First-principles data

When Mg17Eu2Ru4 in I-42m is calculated with PBE+U, the V/N is 22 Å³ per atom.
When Mg3ZnO4 in P4/mmm is calculated with PBE, the v_t (polycrystal) is 4.877 km s⁻¹ and the elastic Debye temperature θ_D is 752.9 K.